At the HISS level, near-interface oxygen vacancy in a-SiO2/a-InGaZnO4, structural model 2 (6.6 angstroms inside the InGaZnO4 (amorphous) from interface 1) (remark: one site in one model; one charge is only metastable; the defect moves or rebonds away from this site; a lower structure may be missing; the same calculation in HSE06 missed its lab check) shows an ε(+2/+1) − E_VBM, a-InGaZnO4 of 6.50 eV.

At the RPBE level, a cluster of 3 Pd atoms on W(110) precovered with 0.5 ML of O at threefold sites in a (2×1) pattern (most stable configuration found, no reaction with the surface) (remark: the same calculation in r2SCAN+rVV10 missed its lab check; rests on an intact structure that is metastable against reacting with the surface; this method wrongly makes the bulk metal magnetic) shows a ΔE per atom relative to bulk metal of -0.06 eV.

At the HSE06 level, a gold-on-aluminum substitution (AuAl) in ordered In0.25Al0.75P in P-43m, No. 215 (chemically ordered alloy) shows a highest stable charge q of 1 e and a lowest value of q among the stable charge states of -2 e.

According to optB88-vdW//rev-vdW-DF2, AlH(N(CH3)3) adsorbed on Al/Cu-terminated η2-CuAl(001) (axes b < c < a) (remark: the same calculation in rev-vdW-DF2 missed its lab check) has a formation energy relative to Al(s), CH4(g), NH3(g) and H2(g) of 1.11 eV.

According to r2SCAN, a vacancy on the antimony sublattice (VSb) in gallium antimonide (GaSb) (total spin moment of 0 μB in the +1 charge state and 1 μB in the 0 charge state) (remark: one charge is never the lowest (negative U); this method missed its lab check) has a (+/0) donor level above the valence band of 0.23 eV and a (+/0) donor level below the conduction band of 0.19 eV.

According to ωB97M-V//ωB97X-D3(BJ), gaseous Ni(CO)2 (name: dicarbonylnickel) (remark: the double hybrid and the other functionals disagree) has an EA_ad of 0.46 eV.

At the r2SCAN level, an In atom (bonded to 5 O; 3.93 Å from the defect) at an O vacancy with one H 3.2 Å away (charge -1; as H on metal; the missing O was bonded to 3 In and 1 Ga; the metals nearest to the vacant site are Zn at 1.4 Å, In at 1.8 Å, In at 2.3 Å, Ga at 3.0 Å and Ga at 3.5 Å) in amorphous InGaZnO4 of low density (5.53 g/cm³) (remark: such values missed their lab check, which had only other elements; a learned potential made the glass; metals trap two of the electrons, and in HSE06 such forms are almost never as stable as charge +1; includes a lasting rearrangement of the glass) shows a nuclear quadrupole interaction constant C_Q(¹¹⁵In) of 141 MHz and a quadrupolar asymmetry parameter ηQ of 0.85.

According to r2SCAN+rVV10, the band of the umbrella of GeH3 bonded to Ge (one mode per cell) at the reacting site after the step Ge2H6(g) → Ge2H5* + H* (at the two atoms of one dimer (bare Si and bare Si)) on Si (001) (2×1 phase, H-capped elsewhere) (in-plane cell area of 2.4 nm²) (remark: the product may have lower forms) has a harmonic vibrational frequency of 787 cm-1 and a harmonic frequency ω of the deuterated analog (D for H) of 564 cm-1.

At the ωB97X-D3(BJ) level, the initial complex of ScH2Br with AlH3 on the gas-phase ligand-exchange pathway to ScH3 + AlH2Br (2S+1 = 1) shows a distance between the Al and Br atoms that become bonded in the reaction of 4.62 Å and an Al–Br Mayer BO (bond made in the reaction) of 0.00.

According to HSE06 ΔSCF on r2SCAN+rVV10 geometries, a Cl atom (bonded to Si of the surface) of reacted BCl3 (split into BCl2 (on N) and Cl (on Si)) on bare (10-10) face of beta-Si3N4 (adsorption density 0.76 nm⁻²) (remark: not checked against measurements; other products may be lower) has a chemical shift ΔEb of the chlorine 2p3/2 binding energy relative to chlorine bonded to boron in BCl3 vapour of -1.60 eV.

According to harmonic transition-state theory on rev-vdW-DF2, the reaction AlH2(dmap)* → AlH(dmap)* + H* on Al-terminated NiAl(100) (dmap: 1-dimethylamino-2-propoxide) (remark: this method missed its lab check on barriers) has a log₁₀ of the forward rate constant kf (s⁻¹) at 200 °C of 8.2, a log₁₀ of the forward rate constant kf (s⁻¹) at 300 °C of 9.1, a log₁₀ of the forward rate constant kf (s⁻¹) at 400 °C of 9.8, a log₁₀(k_−1/s⁻¹), reverse step, per site with θ = 1 for each reacting adsorbate, T = 300 °C of 9.6 and a log10 of the reactive sticking coefficient at 300 °C of 0.0.

At the HSE06 on r2SCAN+rVV10 geometries level, the tetragonal P42/nmc phase of ZrO2 with 6.25% of its cations replaced by Al, one adjacent cation plane after another along the c axis of the polar phase, and 1.56% of its O atoms removed for charge neutrality (Zr30Al2O63 cell at its equilibrium lattice parameters) (remark: not checked against measurements) shows an E_HOMO − E_HOMO(polar Pca2_1 phase), anion-aligned of -0.07 eV and a conduction band edge relative to that of the polar Pca21 phase, with levels aligned at the anions of -0.09 eV.

According to HSE06 at r2SCAN's lattice, S on O's site next to a vacancy of Zn in wurtzite ZnO in P63mc (charge 0, Cs symmetry, local vibrational mode: the 3rd highest of 4 found about its light atoms, in a phonon gap) (remark: its lab check passed, but had no case like this) has a harmonic frequency of 349 cm-1.

At the r2SCAN level, a Ga atom (bonded to 5 O at 1.88 to 2.11 Å) in amorphous In-Ga-Zn-O (In:Ga:Zn = 3:2:1) (defect-free, melt-quenched sample 3) (remark: such values missed their lab check; a learned potential made the glass) shows a C_Q(⁷¹Ga) of 5.0 MHz and a quadrupolar asymmetry parameter ηQ of 0.17.

According to ωB97M-V/SMD//B3LYP-D4, the aqueous cleavage of the Si-O bond of Si(OH)3-OH by water (helped by HF) (3 further explicit waters, etchant at 1 mol/L, an alternative to the lowest path found, associative path) (remark: this method missed its lab check) has an effective activation Gibbs energy at 25 °C (maximum rise above the lowest preceding minimum, reactants included) of 84.0 kJ mol⁻¹.

At the r2SCAN+rVV10 level, a free-standing rutile (P42/mnm) TiO2(110) slab with 6 cation layers (p(2×1), clean surfaces, 1 Ce on Ti sites per 38 Å², dopants one cation layer below the surface) (remark: not checked against measurements) shows a solution energy (taking up fluorite CeO2 and giving off rutile TiO2) of 2.112 eV per Ce and a change in vacuum-level offset upon doping (face nearer the dopants minus far face) of 0.40 eV.

According to transition-state theory with Eckart tunneling on CCSD(T)//ωB97X-D3(BJ), the reaction of SiHCl3 with PH3 to form PH2SiCl3 and H2 in the gas phase (remark: the same calculation in ωB97M-V missed its lab check on rates) has a decadic logarithm of the reaction rate constant in cm³ per molecule per second at 100 °C in the high-pressure limit of -46.8, a decadic logarithm of the reaction rate constant in cm³ per molecule per second at 200 °C in the high-pressure limit of -40.1, a decadic logarithm of the reaction rate constant in cm³ per molecule per second at 300 °C in the high-pressure limit of -35.5 and a decadic logarithm of the reaction rate constant in cm³ per molecule per second at 400 °C in the high-pressure limit of -32.2.

According to r2SCAN, an O atom (bonded to 2 In, 1 Ga and 1 Zn; 2.99 Å from the defect) at an O vacancy with two H 2.2 and 4.7 Å away (charge +2; as one H on metal and a hydroxyl; the missing O was bonded to 2 In, 1 Ga and 1 Zn; the metals nearest to the vacant site are Zn at 2.0 Å, Ga at 2.1 Å, In at 2.5 Å, In at 2.9 Å and Ga at 3.2 Å) in amorphous In-Ga-Zn-O (In:Ga:Zn = 1:2:1) (remark: such values missed their lab check; a learned potential made the glass) has a ¹⁷O C_Q of 2.15 MHz and a quadrupolar asymmetry parameter ηQ of 0.47.

At the PBEsol on HSE06 geometries level, a barium-on-hafnium substitution paired with a carbon-on-oxygen substitution (BaHf–CO) in baddeleyite-type HfO2 (charge +1, spin 1/2, on the O site with 3 Hf at a mean 2.08 Å, about C1 symmetry, nucleus: O with 1 C at 1.42 Å and 3 Hf at 2.21 to 2.35 Å, 1.42 Å from the atom with the most spin) (remark: this charge is never the stable one) shows a ¹⁷O isotropic hyperfine coupling constant of -6.97 MHz, an axial component of the ¹⁷O hyperfine tensor, (A∥ − A_iso)/2 of -14.0 MHz, a ¹⁷O quadrupolar coupling constant CQ of -7.01 MHz and an integrated spin magnetization in the atom's Voronoi volume of 0.090 electrons.

At the r2SCAN molecular dynamics level, one impact of a neutral 5 eV H atom on clean (100) surface of Si0.5Ge0.5 with a p(2×2) arrangement of buckled dimers (normally incident, aimed 0.80 Å from a top-layer Ge atom and 1.81 Å from one 1.5 Å deep, substrate temperature 0 K, depths relative to the highest substrate atom, negative above it) (remark: one trajectory, not a mean) shows a projectile nearest-neighbour distance after 10.4 fs of 1.70 Å, a projectile nearest-neighbour distance after 12.3 fs of 2.31 Å, a projectile nearest-neighbour distance after 18.4 fs of 2.09 Å, a projectile nearest-neighbour distance after 23.8 fs of 1.41 Å, a projectile nearest-neighbour distance after 31.4 fs of 1.84 Å and a projectile nearest-neighbour distance after 37.5 fs of 3.36 Å.

At the r2SCAN level, In2O3 (space group Ia-3) with 6.25% of the In atoms replaced by Se (1.9×10²¹ cm⁻³) (neutral impurity under periodic boundary conditions, site surrounded by 6 O, site-symmetry group 1, cell held at the undoped r2SCAN lattice, without spin-orbit coupling) (remark: not checked against measurements; another form is close in energy, and other methods may prefer it) shows a rigid-band Fermi level above the CBM of the pristine host at the same electron density of 1.691 eV and a DOS at the Fermi level in the rigid-band approximation (undoped host, same electron density) of 2.4e+21 per eV per cm³.

At the r2SCAN level, dissolved Ca in NiSi in Pnma (rich limits set by the pure elements or spontaneous vacancies, ignoring other compounds) (remark: this method missed its lab check; this route is in doubt) shows an activation energy for Si-vacancy-mediated diffusion at equilibrium under Ni-rich conditions, referenced to the most stable site of 1.47 eV and an equilibrium Ea for Si-vacancy-assisted diffusion from the ground-state site, Si-rich of 2.41 eV.

According to r2SCAN on HSE06 geometries, a boron-on-aluminum substitution paired with a carbon-on-nitrogen substitution (BAl–CN) in aluminum nitride (AlN) (charge 0, spin 1/2, about C1 symmetry, nucleus: N with 4 Al at 1.89 to 1.91 Å, 3.03 Å from the atom with the most spin) has a ¹⁴N nuclear quadrupole coupling constant of 0.38 MHz and an integrated spin magnetization in the atom's Voronoi volume of 0.054 electrons.

According to r2SCAN on HSE06 geometries, a boron-on-indium substitution paired with the hydrogen interstitial (B_In–H_i) in indium phosphide (InP) (spin-1/2 defect with charge 0 in a roughly C_3v configuration) (remark: this charge is never the stable one) has a total boron spin population of 0.14 electrons, a total hydrogen spin population of 0.12 electrons, a total indium spin population of 0.07 electrons and a total phosphorus spin population of 0.67 electrons.